{"compound": "amorphous InGaZnO4 quenched at 270 K/ps", "system": "In atom (bonded to 6 O; 2.83 Å from the defect) at interstitial H (charge +1; as a hydroxyl; nearest metals Zn at 2.4 Å, In at 2.6 Å, Ga at 2.6 Å, In at 2.8 Å and In at 2.9 Å)", "method": "LAK on r2SCAN geometries", "remark": "such values missed their lab check, which had only other elements; a learned potential made the glass", "C_Q (e²qQ/h) of ¹¹⁵In [MHz]": 386}